Simulation summary

- Ti2Nb2C3N (R-3m), (11-20) surface, 6.2 Å film: r²SCAN+SOC (remark: doubtful: it includes the strain energy of another functional's geometry) surface energy 3.26 J/m2
- Mg2YPd4Al (R-3m), (11-20) surface plane, 11.3 Å slab: optB88-vdW work function 4.03 eV
- Ba3Ga2 (P4/mbm): HSE06 density of states within about 0.4 eV of the Fermi level 0.944 states/eV per atom
- Mo7Ag (P4/mmm), neutral boron interstitial defect, periodic cell with 32 atoms: HSE06 density of states within about 0.4 eV of the Fermi level 0.599 states/eV per atom